amorphous Ga-Zn-O with Ga:Zn = 1:2, Ga atom (bonded to 4 O; 3.43 Å from the defect) at interstitial H (charge -1; as a hydroxyl; nearest metals Ga at 2.4 Å, Ga at 2.6 Å, Zn at 2.6 Å, Zn at 2.8 Å and Zn at 3.0 Å)
functional: r2SCAN
remark: not checked against measurements; a learned potential made the glass; metals trap two of the electrons, and in HSE06 such forms are almost never as stable as charge +1; without the cell's charged background, about 0.2 eV higher per unit of positive charge; with the core hole its sign may differ
initial-state Ga 1s binding energy relative to the average for gallium in the defect-free film: 0.04 eV
initial-state contribution to the Ga 1s binding energy shift, referenced to the same atom with no defect present: 0.00 eV

monoclinic HfO2 (space group P2_1/c), iridium-for-hafnium substitution, q = +2, S = 3/2, approximately C1 symmetry
functional: DD-PBE0 on HSE06 geometries
remark: the ground state is unsure
total hafnium spin population: 0.02 electrons
total iridium spin population: 1.62 electrons
total oxygen spin population: 1.35 electrons

wurtzite GaN, complex of a manganese-for-gallium substitution and interstitial fluorine, charge +1, spin 1, about Cs symmetry, nucleus: Ga with 4 N at 1.93 to 2.01 Å, 3.24 Å from the atom with the most spin, mean of 2 alike
functional: HSE06
remark: may be spin-contaminated; the isotropic part lacks core polarization
gallium-69 hyperfine parameter along the principal axis of weakest coupling: 27.6 MHz
gallium-69 hyperfine parameter along the principal axis of second-strongest coupling: 27.7 MHz
⁶⁹Ga principal hyperfine coupling constant (largest in magnitude): 32.9 MHz

isolated slab of 6 cation layers cut parallel to the (100) plane of β-Ga2O3 (space group C2/m), Miller indices w.r.t. a = 12.2, b = 3.0, c = 5.8 Å, 2 by 1 supercell, clean, 1 V_O and 2 Mg_Ga per 35 Å², dopants in the middle of the film
functional: r²SCAN on r²SCAN+rVV10 geometries
remark: not checked against measurements
solution energy (taking up rock-salt MgO and giving off β-Ga2O3): 0.974 eV per Mg
absolute change in vacuum-level offset upon doping: 0.15 eV

the reaction Ir(MeCp)(cod)* → Ir(MeCp)* + cod* on Ir(211) precovered with 7.7 O per nm², 1.82 nm² cell, cod: 1,5-cyclooctadiene
functional: rev-vdW-DF2
remark: this method missed its lab check on clean surfaces' barriers; an adsorbed state may be short-lived; DFT didn't follow the whole path
reaction barrier measured from the adsorbed reactant: 1.17 eV

amorphous In-Zn-O with In:Zn = 5:1, In atom (bonded to 6 O at 2.12 to 2.26 Å), pristine, quenched model 7
functional: HSE06 on r²SCAN geometries
remark: such values missed their lab check, which had only other elements; a learned potential made the glass
¹¹⁵In quadrupolar coupling constant C_Q: -134 MHz

ordered Hf0.5Zr0.5O2 (space group Pc), complex of a tantalum-for-hafnium substitution and interstitial hydrogen, polar orthorhombic phase, Hf and Zr in alternate (001) planes, charge +1, spin 1/2, about C1 symmetry, nucleus: Zr with 7 O at 2.04 to 2.25 Å, 3.46 Å from the atom with the most spin
functional: DD-PBE0 on HSE06 geometries
remark: hardly checked against measurements for such a metal; this charge is never the stable one; the isotropic part is numerically unsure by about 3 MHz; the isotropic part lacks core polarization
a_iso(⁹¹Zr): -11.5 MHz

hydroxylated wurtzite ZnO(0001), with 5.6 bridging OH per nm², surface O atom (bonded to Zn, and to Si of the adsorbate; accepting an H bond from O; 0.6 Å above the adsorbate-free surface's top heavy atom) beside reacted SiH2I2 (split into SiH2 (on O) and 2 × I (on Zn)), coverage 0.92 per nm²
functional: r²SCAN+rVV10
remark: the slab has an unscreened polarization field; other products may be lower
d(O–Zn): 1.97 angstrom
d(O–Si_ads): 1.59 angstrom
accepted H-bond length (H···acceptor, O donor): 1.66 angstrom